First-principles data

Mg2ZnO3 (P-3m1); LDA; ΔEf -2.63 eV/atom
monoclinic Ga2AsI (#8); PET-OMat-S (machine-learned potential) (remark: doubtful: it includes the strain energy of another functional's geometry); ΔEf -0.19 eV/atom
NbW3 (Fm-3m); PET-MAD-S 1.6 (machine-learned potential); ΔEf -0.04 eV/atom
PtCoSi4 (R-3m); PBE (remark: doubtful: it includes the strain energy of another functional's geometry); ΔEf -0.42 eV/atom
hexagonal CaCuP (#194); PET-OMat-S (machine-learned potential); ΔEf -0.88 eV/atom
tetragonal CuAgIn2Se4 (#82); LDA; ΔEf -0.39 eV/atom
orthorhombic Hf3Co2Si3 (#63); LDA (remark: doubtful: it includes the strain energy of another functional's geometry); ΔEf -0.93 eV/atom
monoclinic HfAl4NbC6 (#12); PBE; ΔEf 0.11 eV/atom